Simulation summary

| Compound | Space group | System | Functional | Remark | Result |
|---|---|---|---|---|---|
| MgCu2GeTeSe3 | Cm | - | r²SCAN | - | mean distance from Se to its 4 nearest neighbours 2.464 Å; mean distance from Te to its 4 nearest neighbours 2.623 Å |
| ordered ZnSe0.125Te0.875 | P3m1 | - | r²SCAN | without LO-TO splitting | highest zone-center phonon 223 cm-1 |
| TeI3 | Cm | on the lattice of TeBr3 | HSE06+D3 | - | calculated smallest direct gap 1.663 eV |
| PdPt3Ag2S6 | C2/m | - | r²SCAN | doubtful | hole mass (harmonic mean over directions) 0.754 m_e |
| In3Al2AsSb4 | R3m | ε_biax = -1.5% in the (0001) plane | HSE | - | calculated smallest direct gap 0.352 eV |
| CsCP | R3m | - | HISS+SOC | - | elastic Debye temperature 97.57 K |
| Ac2YTl3Te6 | C2/m | (010)-plane biaxial strain: +2%, cell clamped out of plane | MACE-MPA-0 (machine-learned potential) | - | energy relative to the unstrained cell 6.261 meV/atom; mean in-plane stress, positive in tension 1.228 GPa |
| CdMg3ZnS2Te3 | Cm | - | r²SCAN | - | shortest distance from Te to its first shell of neighbours 2.657 Å; longest distance from Te to its first shell of neighbours 2.830 Å |